Formula  Space group  Case  Theory  Remark  Result
orthorhombic Bi1 Ga1 O3  Pnma  (100)-oriented surface, d_slab = 8.4 Å  N12-SX  -  ionization potential 6.14 eV
monoclinic Nb1 Pt1 S3 Se1  Pm  neutral vacancy on the Pt sublattice, 24-atom simulation cell  r2SCAN+D3(BJ)  -  average outward breathing displacement of the defect's nearest neighbours 0.002 Å; maximum atomic displacement in the host lattice 0.683 Å
hexagonal Co6 Ge5 Mn6 W1  P-62m  intermediate pair configuration  HSE06  -  electronic density of states near the Fermi level (within about 0.4 eV) 0.292 states/eV per atom; spin polarisation in the vicinity of the Fermi level -19.12 %; highest spin magnetic moment among all atomic sites 3.779 μ_B
V2Sn3S10  C2/m  -  HSE06+D3(BJ)  doubtful: it includes the strain energy of another functional's geometry  formation energy -0.77 eV per atom
triclinic C4 K3 N4 O2 Re1  P-1  neutral antisite N on the C sublattice (site 1 of 2), vs. pure elements, 28 atoms/cell  r2SCAN  -  formation enthalpy 0.58 eV
HfZrGe2O8  Pm  neutral Zr-on-Hf antisite, 48-atom cell  OFR2  -  computed maximum bandgap in the neighbourhood of the Fermi energy 2.213 eV; computed energy of the lowest unoccupied state relative to the highest occupied state 2.213 eV
tetragonal Mg1 Te5 Y4  I4/m  -  v2-sregTM  -  electronic density of states near the Fermi level (within about 0.4 eV) 0.595 states/eV per atom
ScCrO4  I41/amd  (110) surface, 4.8 Å film  PBEsol+SOC  doubtful: it includes the strain energy of another functional's geometry  γ_surf 0.75 J m-2
SrPtZn  P4/nmm  -  r2SCAN  -  lattice parameter a 4.375 Å; lattice constant c 7.161 Å; ρ 8.434 g/cm^3; mean NN distance 2.817 Å; minimum interatomic distance 2.599 Å
tetragonal Al2 Cu1 Pd1  P4/mmm  neutral antisite Cu on the Pd sublattice, vs. pure elements, 32 atoms/cell  HSE06  doubtful: it includes the strain energy of another functional's geometry  formation enthalpy 1.79 eV
tetragonal Mg3 Rh4 V1  P4/mmm  (110)-oriented surface, d_slab = 6.5 Å  PBEsol  -  γ_surf 1.91 J m-2
L21 MnCo2Al  -  Cu atom occupying a Co lattice site, 25% Cu doping  LDA  -  electronic density of states near the Fermi level (within about 0.4 eV) 0.687 states/eV per atom; spin polarisation in the vicinity of the Fermi level 26.52 %; net spin magnetic moment per cell 8.122 μ_B; highest spin magnetic moment among all atomic sites 2.704 μ_B